First-principles data

When rhombohedral ordered Sn0.25Ge0.75S0.5Se0.5 (R3m) (-0.5% biaxial strain parallel to (0001)) is calculated with r²SCAN (remark: doubtful: it relaxed to a cell whose proportions differ from the given one's by over 8%), the volume per atom is 23.8 Å3/atom.